Calculations on the (001) surface of Ca13Pb2Ti15Tc2O48 (P1) with r2SCAN (remark: may be polar) yield a γ_surf of 1.08 J/m2.
With r2SCAN, we obtain for the (021) copper(I) sulfide surface (Cmcm) a γ_surf of 0.31 J/m2.
Calculations on the (021) YSc₂Ge₆SbTe₁₂ surface (C2/m) with r2SCAN+rVV10 yield a γ_surf of 0.42 J/m2.
Calculations on the (110) Sr₂SnSe₄ surface (Ama2) with r2SCAN+rVV10 yield a γ_surf of 0.43 J/m2.
With r2SCAN, we obtain for the (01-12) surface of Cu2NiSi (P-3m1) (no spin) (remark: perhaps lowered by a distortion) a γ_surf of 1.05 J/m2.
Calculations on the (103) Cu₂Be₃O₅ surface (I-4m2) with r2SCAN+U (remark: may be polar) yield a γ_surf of 1.41 J/m2.
With PBEsol, we obtain for the (101) surface of HfAl2Ge (I4/mmm) a γ_surf of 1.47 J/m2.
With r2SCAN, we obtain for the (321) GdGa₁₅As₁₆ surface (I-43m) (remark: perhaps lowered by a distortion) a γ_surf of 0.87 J/m2.
With r2SCAN, we obtain for the (0001) surface of LiTi17Ta3C14O10 (P-3m1) a γ_surf of 0.21 J/m2.
With r2SCAN, we obtain for the (1-11) surface of In5Al7S18 (P1) a γ_surf of 0.50 J/m2.
Calculations on the (11-2) TlV₄Se₆S₂ surface (Cm) with r2SCAN yield a γ_surf of 0.17 J/m2.
With r2SCAN, we obtain for the (111) WCoP surface (Pnma) (non-spin-polarized) a γ_surf of 2.16 J/m2.
Calculations on the (001) BaNd₂Ir₂H₁₂Te surface (C2/m) with r2SCAN yield a γ_surf of 0.32 J/m2.
Calculations on the (11-1) CaPb₂S₃ surface (C2/m) with r2SCAN+rVV10 yield a γ_surf of 0.55 J/m2.
Calculations on the (211) Ca₃Mg₈RuRh₃ surface (I4/mmm) with r2SCAN yield a γ_surf of 1.01 J/m2.
Calculations on the (001) Ba₂ZrSe₂S₂ surface (I4/mmm) with r2SCAN yield a γ_surf of 0.32 J/m2.
With LDA, we obtain for the (001) BaThSbS surface (P4/nmm) a γ_surf of 0.40 J/m2.
With r2SCAN, we obtain for the (10-11) RhAg₁₂Au₇Zn₈ surface (R3m) a γ_surf of 1.01 J/m2.
Calculations on the (011) surface of InGaS2 (Pmn21) with r2SCAN+rVV10 yield a γ_surf of 0.64 J/m2.
Calculations on the (102) AgCu₂NbTe₄ surface (P-42m) with r2SCAN+rVV10 yield a γ_surf of 0.65 J/m2.
Calculations on the (321) surface of Mo3Ru (Pm-3n) with r2SCAN yield a γ_surf of 3.02 J/m2.
With r2SCAN, we obtain for the (10-13) surface of Mo2Tc2C3 (P-6m2) a γ_surf of 3.47 J/m2.
Calculations on the (20-1) Cs₅RbPtTe₂ surface (Pm) with r2SCAN+rVV10 yield a γ_surf of 0.28 J/m2.
Calculations on the (011) CdAsP surface (I2₁2₁2₁) with r2SCAN yield a γ_surf of 0.70 J/m2.